Computed values

Task: estimate the HSE06-D3(BJ)//r2SCAN+rVV10 result for the reaction O-H* + Si2Cl6 + NH3 → O-Si(SiCl3)Cl2* + NH3·HCl (first ligand exchange; SiCl3 = trichlorosilyl) on low-cristobalite SiO2(101) carrying 4.9 single (Q³) SiOH groups per 100 Å² (simulation box cross-sectional area: 1.63 nm2) (remark: r2SCAN+rVV10 missed its lab check on barriers; the saddle covers only part of the step).
Answer: transition-state energy above the adsorbed reactants 0.37 eV and ΔE_TS (vs. separated reactants) -1.12 eV

Q: What does HSE06-D3(BJ)//r2SCAN+rVV10 give for the etch step PF3(g) → F (on 1 Si) + PF2 (on 1 Si), with the surface's Si-Si and Si-Si parted, and Si-Si formed (PF3 breaking its P-F bond) on Si(111)(2×2) surface reconstructed with adatoms and rest atoms, no adsorbates (periodic surface cell, 1.54 nm² in area) (remark: not checked against measurements; a lower path may exist)?
A: The ΔE‡ relative to the adsorbed state is 1.01 eV, the ΔE_TS (relative to the separated reactants) is 0.59 eV, the reverse barrier is 2.50 eV and the largest cumulative energy rise between any state and a later one on the reaction pathway is 1.01 eV.

Task: estimate the HSE06-D3(BJ)//r2SCAN+rVV10 result for the etch step (*N)SiF3 + HF(g) + NH3(g) → *NH + NH3(g) + SiF4(g) (HF breaking the last Si-N back bond, with NH3 as the proton's relay; once the site has reacted with 2 HF) on β-Si3N4(0001) at surface densities of 6.0 F nm⁻² and 6.0 NH nm⁻² (simulation box with 1.50 nm² in-plane area) (remark: r2SCAN+rVV10 missed its lab check on barriers).
Answer: intrinsic activation barrier (referenced to the adsorbed reactants) 1.19 eV, ΔE_TS vs. isolated reactants -0.02 eV, transition-state energy relative to the adsorbed products 1.44 eV and overall reaction barrier, taken as the greatest climb from any state to a later one on the energy profile including desorption 1.19 eV

Q: What does HSE06-D3(BJ)//r2SCAN+rVV10 give for the reaction GaCH3(g) + H* → GaH(CH3)* (insertion in a surface bond) at a surface Ge atom on Ge(001)-2x1:H (slab model with a 2.56 nm² lateral cell) (remark: not checked against measurements; a lower path may exist)?
A: The transition-state energy relative to the adsorbed state is 0.83 eV, the energy of the transition state above the separated reactants is 0.11 eV and the reverse barrier is 1.60 eV.